{"formula": "the aqueous cleavage of the Si-N bond of SiF3-NHCH3 (a cluster model of SiCN) by HF with H3O⁺", "case": "3 further explicit waters, etchant at 1 mol/L, its parts already together, associative path", "xc": "PBE0-D3(BJ)/SMD//B3LYP-D4", "remark": "this method missed its lab check; no saddle was found, so a constrained structure stands in for it", "G(TS2) − G(separated reactants) for the Si–F bond-forming and H-transfer step at 25 °C [kJ/mol]": -17.1}
{"formula": "non-crystalline GeO2", "case": "reaction Ge-O + CH3OH → Ge-OCH3 + H-O of one molecule with one Ge-O bond, at one 1.76 Å bond picked as typical, with the attacked Ge bonded to 4 O, and the leaving O to 2 Ge at an angle of 116° to the bond", "xc": "PBE0-D3(BJ) on r²SCAN+rVV10 geometries", "remark": "a learned potential made the glass; the highest of 2 saddles; a higher saddle may lie on the way", "calculated Γ-point band gap of the cell at the transition state [eV]": 5.79}
{"formula": "diamond cubic Si", "sg": "Fd-3m", "case": "N on Si's site next to Pt on Si's site, net spin 0 μB at charge +1 and 1 μB at charge 0", "xc": "DD-r²SCAN", "remark": "one charge is never the lowest (negative U); from an extrapolated curve; such barriers missed their lab check, and real ones can be far lower", "height of the crossing point above the initial-state minimum in the configuration coordinate diagram, electron capture at q = +1 [eV]": 0.64, "classical hole-capture energy barrier from the crossing of the configuration-coordinate curves, initial charge 0 [eV]": 0.35}
{"formula": "SiC", "sg": "F-43m", "case": "in shear on (001) along [100], other stresses relaxed", "xc": "RPBE", "true shear stress τ at γ = 1.4% [GPa]": 3.30, "true shear stress τ at γ = 3.5% [GPa]": 8.22, "true shear stress τ at γ = 7% [GPa]": 16.3, "true shear stress τ at γ = 10.5% [GPa]": 24.1, "true shear stress τ at γ = 14% [GPa]": 31.5, "true shear stress τ at γ = 17.5% [GPa]": 38.0}
{"formula": "gaseous RuF(NH2)", "case": "name: amidofluororuthenium", "xc": "binary-encounter-Bethe (BEB) theory on G0W0 levels//ωB97X-D3(BJ)", "remark": "not checked against measurements", "total electron-impact ionization cross section at 70 eV [Å²]": 9.91, "total electron-impact ionization cross section at 100 eV [Å²]": 9.95, "total electron-impact ionization cross section at 200 eV [Å²]": 8.37, "total electron-impact ionization cross section at 500 eV [Å²]": 5.17, "total electron-impact ionization cross section at 1000 eV [Å²]": 3.20}
{"formula": "solid Cr(tBu-amd)2(C4H6N3) (C4H6N3 has SMILES Cc1n[n-]c(C)n1)", "case": "molecular crystal, space group C2/c, 2 formula units per primitive cell", "xc": "r²SCAN+rVV10//rev-vdW-DF2", "remark": "the same calculation in rev-vdW-DF2 missed its lab check on differences between like compounds; melting and decomposition are ignored", "decimal logarithm of the saturated vapour pressure in Pa at 25 °C": -7.5, "decimal logarithm of the saturated vapour pressure in Pa at 150 °C": 0.2, "decimal logarithm of the saturated vapour pressure in Pa at 200 °C": 2.1, "decimal logarithm of the saturated vapour pressure in Pa at 250 °C": 3.6, "equilibrium sublimation temperature at p = 1 Torr [K]": 475}
{"formula": "one Ar atom on defective freestanding ML 1H-WSe2 (single Se vacancy in the top plane)", "case": "in its well within the opening", "xc": "r²SCAN+rVV10", "remark": "new bonds form within the sheet; an electronic state is unsure", "height above the sheet's mid-plane [Å]": 3.00, "lateral distance from the defect center [Å]": 0.08, "QTAIM charge of Ar [e]": -0.01, "shortest guest–sheet Ar–Se distance [Å]": 3.77, "shortest guest–sheet Ar–W distance [Å]": 4.43, "aperture widening (mean in-plane retreat of the nearest Se atoms from the guest) [Å]": 0.20}
{"formula": "rearranged form of fluorinated α-Al2O3(1-102), with terminal F and bridging F, after replacing 1.6 O per nm² by 2 F each", "case": "1.22 nm² cell", "xc": "r²SCAN+rVV10", "remark": "a rebuilt layer, which a real surface needn't reach", "vacuum level shift relative to the unmodified surface, referenced to the electrostatic potential deep in the slab [eV]": 1.06}
{"formula": "reaction Rh(MeCp)(chd)* + H* → Rh(chd)* + MeCpH* on Rh(100)", "case": "MeCpH: 1-methylcyclopentadiene, chd: 1,3-cyclohexadiene", "xc": "harmonic transition-state theory on RPBE//rev-vdW-DF2", "remark": "the path may rise further; only an estimate, as no saddle converged", "log10 kb (s⁻¹ per site, unit coverages) at 300 °C": 1.4}
{"formula": "GaN", "case": "Ca atom occupying a Ga lattice site complexed with a Be atom occupying a Ga lattice site, charge -1, spin 1/2, about C1 symmetry, nucleus: Ga with 4 N at 1.91 to 1.98 Å, 1.98 Å from the atom with the most spin", "xc": "r²SCAN on HSE06 geometries", "⁶⁹Ga quadrupole coupling constant [MHz]": 14.4, "net spin within the atom's Voronoi cell [electrons]": -0.006}
{"formula": "amorphous multicomponent oxide with In, Ga and Zn cations in a mole ratio of 2:3:1", "case": "O atom (bonded to 3 Ga; 3.34 Å from the defect) at interstitial H (charge -1; as H on metal; nearest metals Ga at 1.6 Å, In at 1.9 Å, Ga at 2.9 Å, In at 3.3 Å and Ga at 3.4 Å)", "xc": "LAK on r²SCAN geometries", "remark": "such values missed their lab check; a learned potential made the glass; usually not the lowest form at this charge; includes a lasting rearrangement of the glass", "electric quadrupole coupling constant C_Q of the O-17 nucleus [MHz]": 6.05}
{"formula": "α-quartz SiO2(0001) with 9.7 geminal silanols per nm²", "case": "etch step (*O)SiF3 + ClF3(g) → *OClF2 + SiF4(g) (ClF3 breaking the last Si-O back bond; once the site has reacted with 1 HF), 1.44 nm² cell", "xc": "transition-state theory on HSE06-D3(BJ)//r²SCAN+rVV10", "remark": "r2SCAN+rVV10 missed its lab check on barriers; a lower path may exist", "log10 of the forward rate per vacant site (s⁻¹) from the gas at a reactant partial pressure of 1 Torr and 25 °C": -20.3, "log10 of the forward rate per vacant site (s⁻¹) from the gas at a reactant partial pressure of 1 Torr and 250 °C": -11.8, "log10 of the forward rate per vacant site (s⁻¹) from the gas at a reactant partial pressure of 1 Torr and 600 °C": -7.1, "log10(k/s⁻¹) for barrier crossing from the adsorbed state at 25 °C": -13.9, "log10(k/s⁻¹) for barrier crossing from the adsorbed state at 250 °C": -3.5, "log10(k/s⁻¹) for barrier crossing from the adsorbed state at 600 °C": 2.0}